First-principles data

[rev-vdW-DF2 on r²SCAN+rVV10 geometries] PSG with a cation fraction P/(P + Si) of 1/9 (model Si₃₂P₄O₇₄), reaction Si-O + HCl → Si-Cl + H-O of one molecule with one Si-O bond, one site picked for a low-lying product, d(Si–O) = 1.63 Å, ∠Si–O–Si = 137°, attacked Si bound to 4 O, leaving O to 2 Si (remark: not checked against measurements; the glass is a bond-switching model; the starting state may be no true minimum): E(pre-reaction complex) − E(empty glass) − E(free molecule) = -0.39 eV
[transition-state theory on CCSD(T)//PBE0-D3(BJ)] gas-phase reaction SiMe2Cl2 + HF → SiMe2FCl + HCl (remark: not checked against measurements; the barrier from the reactants' complex may be much higher): log10 of the rate per molecule in s⁻¹ at a co-reactant partial pressure of 100 Pa and 200 °C = -10.5, log10 of the rate per molecule in s⁻¹ at a co-reactant partial pressure of 100 Pa and 300 °C = -8.2, log10 of the rate per molecule in s⁻¹ at a co-reactant partial pressure of 100 Pa and 400 °C = -6.6
[r²SCAN+rVV10//rev-vdW-DF2] C₂H₅* → C₂H₄* + H* on the Si-terminated tetragonal WSi₂(112) surface (remark: not checked against measurements): reaction energy at infinite separation of the adsorbed species = 0.14 eV
[r²SCAN on HSE06 geometries] alpha-quartz SiO₂ in No. 154, Tc_{Si} defect, charge +2, spin 1/2, about C2 symmetry, nucleus: Tc with 4 O at 1.74 to 1.75 Å, part of the defect and with the most spin: Voronoi spin population of the atom = 0.652 electrons